namansilite (MnNaSi2O6), neutral Mn vacancy defect (VMn), calculated in a cell of 40 atoms by HSE06 → calculated widest DOS gap near the Fermi level EF 1.671 eV, calculated E_gap (HOMO-LUMO) 1.671 eV, cell spin magnetic moment 9 μB, maximum local spin moment 2.717 μB
RbScCr2O8 in C2/m, neutral Sc vacancy, 48-atom cell by HSE06+SOC → highest atom-resolved orbital moment mL in absolute value 0.001 μB
orthorhombic Bi3Ni(010) surface in Pnma, no. 62, film 4.1 angstroms in thickness by LDA (remark: doubtful: it includes the strain energy of another functional's geometry) → E_surf 0.66 J/m2
Heusler GaNi2Nb by PBEsol → cell volume per atom 12.9 Å^3/atom
tetragonal PdCs2H4 in P4_2/mnm, no. 136 by SevenNet-l3i5 (machine-learned potential) → elastic constant C44 2.10 GPa, νH 0.339, longitudinal sound speed in the polycrystalline material 1.981 km/s, polycrystalline transverse sound velocity 0.978 km/s, Debye temperature from elastic constants 110.2 K
Sc2Ni2In in P4/mbm by r2SCAN → cell volume per atom 16.9 Å^3/atom
Mg3Ge2 in P43212, In substituting for Ge, 1 in 16 by HSE06 → electronic DOS in a window of about ±0.4 eV centered on the Fermi energy 0.223 states/eV per atom
MgY2Ag in P4/mmm, (110) surface, 13.0 Å film by HSE06 → calculated Eg 0.00 eV
monoclinic VSbO5 in C2/c, no. 15, Bi dopant on a Sb site (Bi_{Sb}), 1 out of 4 by LDA (remark: doubtful: it includes the strain energy of another functional's geometry) → ΔE_sub 2.49 eV
tetragonal manganese mononitride, Cd dopant on a Mn site (CdMn), 1 out of 16 by BEEF-vdW → electronic DOS in a window of about ±0.4 eV centered on the Fermi energy 0.393 states/eV per atom, spin polarization ratio near the Fermi energy 5.22 %, cell spin magnetic moment 4.31 μB, maximum local spin moment 3.381 μB
SiSbSe3, neutral Sb vacancy defect (VSb) in a sheet, calculated in a cell of 30 atoms by PBEsol (remark: doubtful) → WF 5.54 eV
tetragonal In2Ir2Sr in I4/mmm, no. 139, Ge dopant on an In site (GeIn), 1 out of 10 by r²SCAN+SOC (remark: doubtful: it includes the strain energy of another functional's geometry) → ΔE_sub -0.24 eV
wurtzite-stannite HgCu2GeS4, Se dopant on a S site (SeS) (site 2 of 3), 1 out of 16 by r2SCAN → lattice parameter along the a axis 7.731 Å, lattice parameter b 6.556 Å, c 6.343 Å, average distance from the impurity site to the 4 nearest atoms 2.460 Å, change in average atomic volume 0.961 %
rhombohedral TcCsF6 in R-3m, no. 166 by HLE17 (remark: doubtful: the average over energy may be far from the value at the Fermi level itself, and can even change the other way) → electronic DOS in a window of about ±0.4 eV centered on the Fermi energy 1.050 states/eV per atom
hexagonal ZnLaMg2P3 in P6_3/mmc, no. 194, As dopant on a P site (AsP) (3-fold site), 1 out of 18 by HSE06 → ΔE_sub 0.05 eV
monoclinic Mo4W3Ta in P2/m, no. 10 by PBEsol → cell volume per atom 15.7 Å^3/atom
hexagonal CuMg5(10-10) surface in P-62m, no. 189, film 9.2 angstroms in thickness by rVV10 → WF 3.63 eV
monoclinic ZrPbK2Te4 in P2/m, no. 10 by r2SCAN → calculated widest DOS gap near the Fermi level EF 0.470 eV, calculated E_gap (HOMO-LUMO) 0.470 eV
Ba2GaSnAs in P21/m, (100) surface, 7.5 Å film by r2SCAN → mean nearest-neighbour distance 2.817 Å, slab thickness between the outermost nuclei 5.396 Å, minimum atomic pair distance r_min 2.407 Å
monoclinic Al3Ga5As7Sb in Pm, no. 6, neutral As vacancy defect (VAs) (site 2 of 7), calculated in a cell of 32 atoms by HSE06 → calculated E_gap (HOMO-LUMO) 0.000 eV
Mo2S3Te in P2/m, neutral H interstitial, 24-atom cell by HSE06+D3(BJ) → calculated widest DOS gap near the Fermi level EF 0.669 eV, calculated E_gap (HOMO-LUMO) 0.000 eV
AuAgCuIn in P3m1 by PBEsol → electronic DOS in a window of about ±0.2 eV centered on the Fermi energy 0.288 states/eV per atom, Hill shear modulus 27.08 GPa, E_Hill 75.14 GPa, elastic constant C11 132.0 GPa, elastic constant C12 97.37 GPa, elastic constant C13 93.19 GPa
trigonal Sn4S3Se5 in P3m1, no. 156, P dopant on a Se site (PSe) (site 2 of 5), 1 out of 15 by TASK → calculated E_gap (HOMO-LUMO) 0.237 eV
monoclinic ZnSr2GeN(010) surface in P2_1/m, no. 11, film 9.4 angstroms in thickness by r2SCAN → E_surf 0.96 J/m2
triclinic PdK4P2S8 in P-1, no. 2, N dopant on a S site (NS) (site 4 of 4), 1 out of 16 by r2SCAN → lattice parameter along the a axis 6.488 Å, lattice parameter b 6.959 Å, c 8.978 Å, average distance from the impurity site to the 2 nearest atoms 1.832 Å, change in average atomic volume -0.476 %
orthorhombic AlNbHf2 in Cmcm, no. 63 by PBEsol+DMFT → largest persistent d-electron local moment in the paramagnet 0.173 μB, maximum instantaneous local moment of a d shell 1.736 μB, quasiparticle mass renormalisation 1.066
tetragonal Ru6NbTi in P4/mmm, no. 123, neutral antisite Ru on the Nb sublattice (RuNb), calculated in a cell of 32 atoms by HSE06 → electronic DOS in a window of about ±0.4 eV centered on the Fermi energy 0.889 states/eV per atom
BaGaAl in P4/nmm, neutral Ga-on-Al antisite, 24-atom cell, from the pure elements by PET-MAD-S 1.6 (machine-learned potential) → formation energy E_f -0.16 eV
cubic Ni7Zr4Ge6 in Im-3m, no. 229, neutral antisite Zr on the Ni sublattice (ZrNi) (4-fold site), calculated in a cell of 34 atoms by r2SCAN → average outward displacement of the defect's nearest neighbors 0.165 Å, maximum change in position of a host atom 0.171 Å
tetragonal Rh3MnHf4 in P4/mmm, no. 123 by BEEF-vdW → electronic DOS in a window of about ±0.4 eV centered on the Fermi energy 0.700 states/eV per atom
InAlBP3 in P3m1 by HISS → calculated widest DOS gap near the Fermi level EF 1.247 eV, calculated E_gap (HOMO-LUMO) 1.247 eV
tetragonal Ni8Sb(100) surface in I4/mmm, no. 139, film 11.3 angstroms in thickness by HSE12s → calculated Eg 0.00 eV